DFT results

ωB97X-D3(BJ) run on gas-phase ligand exchange Mo(CH2CHCH2)Cp(CO)2 + Al(C2H5)3 → Mo(C2H5)Cp(CO)2 + Al(CH2CHCH2)(C2H5)2 finished: Mo-C distance (reacting bond in the first reactant) = 2.20 Å, Mo-C Mayer bond order (reacting bond in the first reactant) = 1.98, Hirshfeld charge on the Mo in the first reactant = 0.38 e, Al-C distance (reacting bond in the second reactant) = 1.96 Å, Al-C Mayer bond order (reacting bond in the second reactant) = 1.03, Hirshfeld charge on the Al in the second reactant = 0.57 e